* Gd3Ga5O12 (Ia-3d): PBE0 spin magnetic moment of Gd 6.89 μB
* InGdBa2Se5 (Cmc2_1): rVV10 spin magnetic moment of Gd 6.88 μB